DFT results

DFT (PBE) predicts that ZrO2 in Pca2_1, #29 has a formation enthalpy of -3.40 eV/atom. In the lab, ZrO2 (phase not stated) shows a formation enthalpy of -1080 kJ/mol, or -3.73 eV/atom (298 K).
PBEsol+D3(BJ) predicts that K4ZnAsP in R3m, #160 has a volume per atom of 32.0 Å³ per atom.
DFT (r2SCAN) predicts that MgZn5S2Se3Te in Pm, #6 has a calculated density of 4.671 g cm⁻³, a ⟨d_NN⟩ of 2.413 Å, a unit cell dimension a of 6.950 Å, a cell length b of 4.033 Å, a c-axis length of 9.891 Å and an interaxial angle β in the conventional cell of 90.00 °.
rigid-ion Morse (force field) predicts that ordered Sn0.5Ge0.5O2(010) in P2_1/c, #14 (9.9-Å-thick slab) has a specific surface energy of 2.04 J/m^2.
DFT (PBEsol) predicts that L12 Ni3Fe(111) (6.0-Å-thick slab) has a WF of 5.18 eV.
PET-OMAD-S+D3(BJ) (machine-learned potential) predicts that a sheet of BiSbSe2Te in R3m (1 layer) has a formation enthalpy of -0.11 eV/atom.
DFT (PBEsol) gives neutral Sn on the Si site (next to 4 Sn) in SnGeSi in P3m1, #156 (24-atom simulation cell, with respect to the elemental phases) a formation enthalpy of 0.13 eV.
MACE-MPA-0 (machine-learned potential) predicts that hexagonal Na3Bi(0001) in P6_3/mmc, #194 (14.4-Å-thick slab) has a specific surface energy of 0.21 J/m^2.